Task: estimate the r2SCAN+rVV10 on rescaled rev-vdW-DF2 geometries result for Rh in place of one Ti atom 2.2 Å below the TiN(100) surface (remark: the same calculation in rev-vdW-DF2 missed its lab check on pure metals).
Answer: substitution energy of Rh for Ti relative to bulk Rh and bulk Ti 5.43 eV and E$_{seg}$ (vs. equivalent site 4.2 Å deep, negative when this site is preferred) -0.39 eV

Task: estimate the harmonic transition-state theory on optB88-vdW//rev-vdW-DF2 result for the elementary step NbCl$_{5}$* → NbCl$_{4}$* + Cl* on the Si-terminated (10$\bar{1}$2) surface of NbSi$_{2}$ at a preadsorbed Si coverage of 13.7 nm⁻² (1.53 nm² of surface per periodic cell) (remark: the same calculation in rev-vdW-DF2 missed its lab check on clean surfaces' barriers; the layer has a lower arrangement that the search missed; the surface itself rearranges; may be too fast, as any rise to the separated fragments isn't counted).
Answer: log10 of the reaction probability per gas-surface collision at 300 °C 0.0

Q: What does r2SCAN ΔSCF on r2SCAN+rVV10 geometries give for a surface Zn atom (bonded to 3 O, and to F of the adsorbate; 1.2 Å below the adsorbate-free surface's top heavy atom) beside reacted NF3 (split into NO (with O from the slab, on O) and 3 × F (on Zn)) on hydroxylated wz-ZnO(0001) (5.6 μ-OH nm⁻²) (surface coverage 0.92 nm⁻²) (remark: its lab check passed, but had no case like this; the slab has an unscreened polarization field; the slab's own field lowers the top's lines by roughly 0.2 eV against the substrate's; its calibration, in a metal, may not carry over; other products may be lower)?
A: The Zn 2p3/2 core-level binding energy (CLBE, from the surface's pre-adsorption vacuum level, aligned to one measured peak) is 1024.27 eV.

Q: What does r2SCAN+rVV10 give for a C atom (bonded to 3 H and C; 1.9 Å above the adsorbate-free surface's top heavy atom; one of 2 alike) of intact adsorbed AlEt3 on clean monoclinic ZrO$_{2}$($\bar{1}$11) slab (surface coverage 0.75 nm⁻²)?
A: The distance from C to its nearest bonded H neighbour is 1.09 angstrom, the length of the longest carbon–hydrogen bond is 1.10 angstrom and the C–C bond length is 1.54 angstrom.

Q: What does LAK on r2SCAN geometries give for a Ga atom (neighbours O at 1.86, 1.88 and 1.91 Å; nearest metal Ga at 2.68 Å; 4.28 Å from the defect) with the most spin in its sphere at an O vacancy holding one H (charge 0; as H on metal; the missing O was bonded to 1 Ga and 3 Zn; nearest metals Zn at 1.5 Å, Ga at 2.0 Å, Zn at 2.5 Å, Ga at 3.1 Å and Zn at 3.1 Å) in amorphous In-Ga-Zn-O (In:Ga:Zn = 1:3:6) (remark: not checked against measurements; a learned potential made the glass; the isotropic part lacks core polarization; this form is never the stable one in HSE06)?
A: The ⁶⁹Ga isotropic hyperfine coupling constant is 2326 MHz, the smallest-magnitude ⁶⁹Ga A-tensor principal value is 2250 MHz, the ⁶⁹Ga hyperfine principal value (intermediate in magnitude) is 2251 MHz and the ⁶⁹Ga hyperfine coupling A$_{zz}$ (largest-magnitude principal value) is 2475 MHz.

Q: What does HSE06 give for the complex formed by a gallium-site vacancy and a sulfur dopant on an arsenic site (V$_{\mathrm{Ga}}$–S$_{\mathrm{As}}$) in zinc-blende gallium(III) arsenide in No. 216 (M$_{tot}$ = 1 μ_B at q = -1, M$_{tot}$ = 0 μ_B at q = -2) (remark: such barriers missed their lab check, and real ones can be far lower)?
A: The ΔE$_{b}$ for electron capture, q = -1 (classical, from potential energy curves along the configuration coordinate) is 0.65 eV, the non-radiative electron-capture barrier by Marcus theory, starting from charge state -1 is 0.88 eV and the E$_{b}$ (Marcus), hole capture, q = -2 is 0.20 eV.

Q: What does HSE06 give for N on Si's site near the interface of SiO2 on Si(001) (8.9 Å into the Si from interface 1, at a site bonded to 4 Si) (remark: one site in one model; this method missed its lab check)?
A: The effective U for charge state 0 is 0.48 eV.

Task: estimate the rev-vdW-DF2 result for fluorine loss from adsorbed SiF$_{2}$ (SiF$_{2}$* → SiF* + F*) on the Mo/Si-terminated (110) slab of tetragonal MoSi$_{2}$.
Answer: length of the breaking Si-F bond in the transition state 2.37 angstrom, magnitude of the imaginary vibrational wavenumber at the saddle point, slab kept rigid 199 cm^-1, net atomic Bader charges summed over the adsorbate in the transition state -0.82 e and change in forward activation energy on including zero-point energy -0.02 eV

Q: What does PBE0-D3(BJ) on r2SCAN+rVV10 geometries give for the reaction Mg-O + HF → Mg-F + H-O of one molecule with one Mg-O bond in CaMgSi$_{2}$O$_{6}$ (amorphous) (for one reaction site picked to give a low-energy transition state, where O joining 1 Si and 1 Mg at 141° is displaced from Mg bonded to 4 O, breaking a 1.9 Å bond) (remark: a learned potential made the glass; the molecule falls apart with no barrier; the attacked bond doesn't fully break)?
A: The computed band gap E$_{g}$ of the simulation cell (Γ point, product) is 6.43 eV.

Task: estimate the HSE06 result for the complex formed by a substitutional zinc atom and a substitutional aluminum atom (Zn$_{\mathrm{Si}}$–Al$_{\mathrm{Si}}$) in diamond cubic silicon (most favourable atomic arrangement for each defect charge).
Answer: lowest of the three principal elastic dipole components, charge -1, Fermi level pinned to the VBM (positive = lattice dilation) -4.2 eV, middle principal elastic dipole moment at charge -1, Fermi level at VBM (sign convention: positive expands the crystal) 9.9 eV and maximum eigenvalue of the elastic dipole tensor P$_{ij}$ for q = -1 and E$_{F}$ = E$_{VBM}$ (positive = expansive) 9.9 eV

Task: estimate the r²SCAN result for an O atom (bonded to 3 Ga; 2.78 Å from the defect) at an O vacancy (charge 0; the missing O was bonded to 3 Ga; nearest metals Ga at 1.4 Å, Ga at 1.6 Å, Ga at 2.3 Å, Ga at 3.1 Å and Ga at 3.6 Å) in a-Ga$_{2}$O$_{3}$ (remark: such values missed their lab check; a learned potential made the glass).
Answer: ¹⁷O C_Q 4.91 MHz and η$_{Q}$ 0.80

Q: What does HSE06 give for the complex formed by a titanium dopant on an aluminum site and a silicon dopant on an aluminum site (Ti$_{\mathrm{Al}}$–Si$_{\mathrm{Al}}$) in wurtzite aluminum nitride (charge +1, spin 1/2, about C1 symmetry, nucleus: Si with 4 N at 1.75 to 1.78 Å, part of the defect, 3.19 Å from the atom with the most spin)?
A: The atomic spin population (Voronoi partitioning) is 0.007 electrons, the s-orbital spin population in the atom's PAW sphere is 0.002 electrons, the l = 1 component of the spin population in the atom's PAW sphere is 0.003 electrons and the atomic d spin population ρ$_{d}$ (PAW sphere) is 0.001 electrons.

Q: What does r2SCAN+rVV10 give for Au(100) slab, initially bare, with F surface coverage of 17.8 atoms per square nanometre (simulation cell with a 1.34 nm² cross-section parallel to the surface) (remark: a rebuilt layer, which a real surface needn't reach; from a provisional projection)?
A: The ⟨ICOHP⟩ of F–Au bonds, added F bound to 1 Au is -3.48 eV and the ⟨ICOBI⟩(F–Au), added F, CN_Au = 1 is 0.47.

Q: What does HSE06 on r2SCAN geometries give for an O atom (bonded to 3 In at 2.04 to 2.14 Å) in amorphous In-Ga oxide (In:Ga = 3:1) (defect-free, quenched sample 6) (remark: such values missed their lab check; a learned potential made the glass)?
A: The ¹⁷O C_Q is 5.22 MHz.

Q: What does r²SCAN give for Ag substituting for Ru at the Σ3 (111)[1$\bar{1}$0] symmetric tilt grain boundary in RuAl with the CsCl structure (area per solute atom of 0.62 nm²) (remark: not checked against measurements; the fracture surfaces are metastable)?
A: The Rice-Wang embrittlement energy per solute atom, signed negative for embrittlers and positive for cohesion enhancers, solute at its lowest-energy site on either fracture surface is -2.07 eV, the W$_{sep}$(segregated) − W$_{sep}$(clean), solute at the lowest-energy site on either fracture surface is -0.54 J/m2 and the FS segregation energy of the solute from a substitutional site in bulk RuAl, minimum-energy site on either fracture surface (negative = bound) is -1.77 eV.

Task: estimate the PBEsol on r2SCAN+rVV10 geometries result for polar o-HfO$_{2}$ (101) (bulk Pmn2_1, free-standing slab, 6 cation layers) ((hkl) on the 3.4 × 5.1 × 3.8 Å cell, H$_{2}$O coverage of 1 per 26 Å² in-plane cell on each side, faces designated by the polarization before relaxation) (remark: the same calculation in r2SCAN+rVV10 missed its lab check; the film left that phase as it relaxed, and what it became depends on the search; rough, as the bare film leaves this phase).
Answer: average adsorption energy E$_{ads}$ per H$_{2}$O molecule, referenced to the clean slab (negative if favourable) -1.608 eV

Q: What does PBEsol on r2SCAN geometries give for platinum diffusion by exchange with a vacancy in tantalum mononitride in No. 189 (substitutional on the Ta site, paired with a Ta vacancy, chemical potentials limited by the elemental phases or spontaneous vacancy formation, competing compounds neglected) (remark: the same calculation in r2SCAN missed its lab check; may not be converged with the cell's size; diffusion in real samples may be far faster)?
A: The activation energy of diffusion with equilibrium vacancies, Ta-rich is 6.63 eV and the activation energy of diffusion with equilibrium vacancies, N-rich is 3.94 eV.

Task: estimate the r²SCAN result for C on Si's site next to vanadium (V, which isn't a vacancy) on Si's site in 4H-SiC in P63mc (in its lowest form at each charge) (remark: not checked against measurements).
Answer: lowest of the three principal elastic dipole components, charge +1, Fermi level pinned to the VBM (positive = lattice dilation) -13.2 eV, middle principal elastic dipole moment at charge +1, Fermi level at VBM (sign convention: positive expands the crystal) -9.8 eV and maximum eigenvalue of the elastic dipole tensor P$_{ij}$ for q = +1 and E$_{F}$ = E$_{VBM}$ (positive = expansive) -9.3 eV

Q: What does B3LYP-D4/C-PCM give for the second transition state in the aqueous cleavage of the Si-H bond of SiH2(SiH3)-H (a cluster model of silicon) by F⁻ with NH4⁺ (3 further explicit waters, etchant at 1 mol/L, its parts already together, associative path; at this point: Si-H breaks and H transfer)?
A: The Si–H distance to the leaving group is 1.920 angstrom and the magnitude of the imaginary wavenumber is 596 cm^-1.

Task: estimate the r²SCAN result for a cadmium dopant on a germanium site (Cd$_{\mathrm{Ge}}$) in rutile germania (most favourable atomic arrangement for each defect charge) (remark: not checked against measurements).
Answer: relaxation volume in charge state 0 10.4 Å3

Task: estimate the HSE06 (partly with r2SCAN force constants) + T-matrix and Boltzmann transport result for a platinum dopant on an indium site (Pt$_{\mathrm{In}}$) in indium gallium zinc oxide in No. 160 (ordered model, q = +1, n$_{def}$ = 1×10²⁰ cm⁻³, without phonon-carrier scattering) (remark: the same calculation in r2SCAN missed its lab check on dopants that give free carriers; the defect's scattering is probably a little low; the real, disordered material conducts heat much less well).
Answer: κ$_{L}$ ∥ c at 300 K 16.5 W/(m·K)

Task: estimate the PBEsol ΔSCF on r2SCAN+rVV10 geometries result for a Cl atom (bonded to Si, and to Si of the surface) of intact adsorbed SiH2Cl2 on pristine β-Si$_{3}$N$_{4}$(10$\bar{1}$0) (surface coverage 0.76 nm⁻²) (remark: its lab check passed, but had no case like this; at best metastable, as a reacted form is lower).
Answer: Cl 2p3/2 core-level binding energy (CLBE, from the surface's pre-adsorption vacuum level, aligned to one measured peak) 206.68 eV

Task: estimate the r²SCAN result for the N-S pair (interstitial N and S on Mo's site) in molybdenum in No. 229 (108-atom host supercell, defects separated by 2.84 Å, no host atom adjacent to both, 5 molybdenum atoms next to the nitrogen).
Answer: distance of the sulfur atom from its nominal lattice position 0.43 angstrom

Q: What does r2SCAN+rVV10 give for the band of the skeletal bend at C bonded to three C and Ru (mixed with the C-C stretch of CH2 bonded to two C; skeletal bend at CH bonded to two C and Ru; the lower in wavenumber of 2 such; one mode per cell) at the reacting site after the step Ru(EtCp)2 → C14H17Ru* + H* (Ru(EtCp)2 dissociates at a C-H bond of an ethyl's CH3) on clean Ir(111) surface (cell covering 1.0 square nanometres) (remark: not checked against measurements; the product may have lower forms)?
A: The per-cell infrared absorption intensity for light polarized normal to the surface is 0.3 km/mol.

Q: What does HSE06 give for Al vacancy close to the Al$_{0.25}$Ga$_{0.75}$N(0001)/Al$_{2}$O$_{3}$ interface (3.4 Å inside Al$_{0.25}$Ga$_{0.75}$N from its Ga-polar (0001) interface with Al$_{2}$O$_{3}$ (interface 1), bonded to 4 N) (remark: one site in one model; a metastable level; the defect moves or rebonds away from this site; this method missed its lab check)?
A: The energy of the +3/+2 transition level relative to the valence-band edge of Al$_{0.25}$Ga$_{0.75}$N is 0.90 eV, the energy from the +3/+2 defect transition level up to the Al$_{0.25}$Ga$_{0.75}$N CBM is 2.81 eV, the thermodynamic transition level ε(+3/+2) relative to the valence band maximum of amorphous Al$_{2}$O$_{3}$ is 1.12 eV and the E$_{c}$ − E(+3/+2), amorphous Al$_{2}$O$_{3}$ is 4.32 eV.

Task: estimate the r2SCAN-D4/SMD//B3LYP-D4 result for HF$_{2}$⁻-induced Ge-H bond rupture in the GeH(SiH$_{3}$)$_{2}$-H cluster of SiGe, with NH$_{4}$⁺, in water (1 M pre-complexed etchant, +3 explicit H2O, direct reaction, no adduct formed) (remark: this method missed its lab check).
Answer: relative Gibbs energy of the pre-reactive complex (25 °C, separated reactants as zero) 26.8 kJ/mol, ΔG$_{TS}$ relative to the free reactants at 25 °C (Ge–F formed, Ge–H broken, H transferred) 119.6 kJ/mol and Gibbs free energy of the product complex relative to the separated reactants at 25 °C 24.2 kJ/mol

Task: estimate the HSE06 on r2SCAN geometries result for an In atom (with a share of the trapped electrons; neighbours O at 2.19, 2.19, 2.20 and 2.24 Å; nearest metal In at 3.01 Å; 2.76 Å from the defect) at interstitial H (charge -1; as a hydroxyl; nearest metals Ga at 2.7 Å, Zn at 2.7 Å, In at 2.8 Å, In at 3.0 Å and In at 3.2 Å) in amorphous In-Ga-Zn oxide (In:Ga:Zn = 10:1:1) (remark: such values missed their lab check, which had only other elements; a learned potential made the glass; it may ionize in a larger cell; metals trap two of the electrons, and in HSE06 such forms are almost never as stable as charge +1; includes a lasting rearrangement of the glass).
Answer: C_Q(¹¹⁵In) -189 MHz and η$_{Q}$ 0.51

Task: estimate the RPBE on rescaled PBEsol geometries result for a free-standing 0.79 nm thick (0001) film of cobalt in No. 194 (slab of 4 atomic layers, ordered F adlayer (9.6 atoms/nm²) on the top surface) (remark: a lower magnetic state may have been missed).
Answer: largest local magnetic moment on any atom 1.97 μB, lowest signed atom-resolved magnetic moment (positive along the largest moment) 0.13 μB and sum of local magnetic moments per 9-atom cell 14.34 μB

Task: estimate the rev-vdW-DF2//r2SCAN+rVV10 result for the reaction SiH3CH3(g) → SiH2CH3* + H* (dissociative adsorption; SiH2CH3 goes to the P atom and H to the Ge atom) at the two atoms of one dimer (bare Ge and bare P) on clean (001) surface of germanium with 2×1 periodicity (cell cross-section 2.56 nm² parallel to the surface) (remark: r2SCAN+rVV10 missed its lab check on barriers).
Answer: activation barrier relative to the adsorbed state 0.47 eV, ΔE‡ measured from the infinitely separated reactants 0.11 eV and E$_{a}$,rev 1.34 eV

Q: What does RPBE on r2SCAN+rVV10 geometries give for a zero-bias (short-circuit) capacitor with Ni(001) contacts on both faces of a P42/nmc Hf$_{0.5}$Zr$_{0.5}$O$_{2}$(100) layer (8 cation planes thick, ordered alloy, clamped to the polar phase's lattice, pseudocubic indices, fourfold axis in the plane along the polar phase's long axis, fcc Ni strained to fit the film, abrupt single-domain model) (remark: not checked against measurements)?
A: The abs(E$_{z}$) in the film is 0.0 MV/cm.

Q: What does r²SCAN give for the complex formed by a carbon dopant on an arsenic site and a carbon dopant on an arsenic site (C$_{\mathrm{As}}$–C$_{\mathrm{As}}$) in cubic boron arsenide (charge 0, Cs symmetry, local vibrational mode: the highest of 12 found about its light atoms, mainly a stretch of B-C) (remark: the structure may be metastable in r2SCAN; a nearby empty level may soften the modes too much; further local modes may be missing)?
A: The harmonic vibrational frequency shift on substituting ¹³C for both ¹²C atoms of the defect is -19.9 cm^-1 and the harmonic isotope shift for ¹¹B → ¹⁰B at a B atom 1.59 Å from the defect's C is 20.2 cm^-1.

Q: What does HSE06 give for an O vacancy with added N near the interface of amorphous SiO2 on amorphous InGaZnO4 (model 2) (6.6 Å into the amorphous InGaZnO4 from interface 1) (remark: one site in one model; shallow levels aren't counted; the passivant doesn't stay bonded at the defect; the defect moves or rebonds away from this site; includes a wider rearrangement of the stack; a more oxidized form may be more stable)?
A: The most stable defect charge state with the Fermi energy at the amorphous InGaZnO$_{4}$ valence-band edge is 5 e.